Crystal & Symmetry & Functional & Remark & Enthalpy of mixing ΔH$_{mix}$ from the Cmcm end members La$_{3}$IrO$_{7}$ and Y$_{3}$IrO$_{7}$ [meV per atom] \\
\hline
La2YIrO7 & Ama2 & r²SCAN+rVV10 & doubtful: it includes the strain energy of another functional's geometry & -8.319 \\
LaY$_{2}$IrO$_{7}$ & Cmcm & r²SCAN+rVV10 & doubtful: it includes the strain energy of another functional's geometry & -27.08 \\